DFT results

1. ZrSiC<sub>2</sub> [P6<sub>3</sub>mc, #186]: DFT (PBE) formation energy -0.01 eV per atom
2. Ti<sub>3</sub>Se<sub>2</sub>O<sub>4</sub> [C2, #5]: MACE-MPA-0 (machine-learned potential) formation energy -2.34 eV per atom
3. Ba<sub>2</sub>PbZrO<sub>6</sub> [P4/mmm, #123]: MACE-MPA-0 (machine-learned potential) formation energy -2.61 eV per atom
4. SrVF<sub>5</sub> [C2/c, #15]: PBE+U formation energy -3.69 eV per atom